[r2SCAN+rVV10] hydroxylated monoclinic HfO2(-111), with 2.3 terminal OH and 2.3 bridging OH per nm², C atom (in C12H14Hf; bonded to 3 C and Hf; C-C 1.41 to 1.49 Å, C-Hf 2.62 Å) of the adsorbed product of the step O-H* + O-Hf(MeCp)2(OMe)* → (O)2Hf(MeCp)2* + MeOH (earlier: Hf(MeCp)2Me(OMe) binds at O-H and loses Me as CH4), coverage 0.76 per nm² (remark: the product may have lower forms): height h above the top non-H atom of the adsorbate-free slab = 2.4 Å